DFT results

Calculations on Sr4Ag (Pm-3m, no. 221) with PET-OMat-S (machine-learned potential) yield a cell volume per atom of 49 Å³/atom.
With G0W0+BSE, we obtain for KInW2O8 (P-3m1, no. 164) a binding energy of the first direct exciton of 2.307 eV, a lowest dipole-allowed exciton energy of 4.752 eV and a n_BSE(589 nm) of 1.762.
With SCAN, we obtain for Ta2AlB (P63/mmc, no. 194) an E_form of -0.5 eV atom⁻¹.
Calculations on NiAl (P213) with r²SCAN+SOC yield a DOS near E_F (about ±0.2 eV) of 0.331 states/eV per atom.
With hybrid DFT (HSE06), we obtain for Y2PtAl (Amm2, no. 38) a DOS near E_F (about ±0.4 eV) of 0.665 states/eV per atom.
With PBEsol+DMFT, we obtain for FeAuNi (I4mm, no. 107) a largest persistent d-electron local moment in the paramagnet of 2.579 Bohr magnetons and a maximum equal-time d-shell moment of 2.775 Bohr magnetons.
With DFT (PBEsol), we obtain for Zn3HgS4 (P-43m) a cell volume per atom of 21 Å³/atom.
Calculations on CoAl2Si (P63/mmc, no. 194) with DFT (PBEsol) yield a cell volume per atom of 13 Å³/atom.
With hybrid DFT (HSE06), we obtain for ScAl3N4 (P3m1, no. 156) a calculated minimum direct band gap of 4.235 eV.
Calculations on TlGa3Al2As6 (P3m1) (on the lattice of TlGa3Al2P6) with DFT (r2SCAN) yield a mean NN distance of 2.386 Å and an average nearest-neighbor distance at the 4-coordinate As site of 2.408 Å.
With r²SCAN+D3(BJ)-ATM, we obtain for Na7SbO6 (R3, no. 146) a static dielectric constant κ of 8.
With DFT (PBEsol), we obtain for HfTiGe4 (Amm2, no. 38) ((001) in-plane biaxial strain of +2.4%) a minimum optical phonon frequency ω_min at the Γ point (imaginary modes negative) of 87.05 cm⁻¹.